Simulation summary

Crystal & Symmetry & Theory & Result \\
\hline
Ba$_{8}$In$_{2}$Rh & C2/m, #12 & r2SCAN & 46 component of the elastic stiffness tensor in Voigt notation 0.8 GPa \\
indium(III) selenide & R$\bar{3}$c, #167 & r2SCAN+rVV10 & ratio of absorption cross-section to particle volume for a small sphere suspended in water at wavelengths of 400 to 700 nm 5.3 μm²/μm³; ratio of absorption cross-section to particle volume for a small sphere suspended in water at wavelengths of 700 to 1350 nm 1.2 μm²/μm³ \\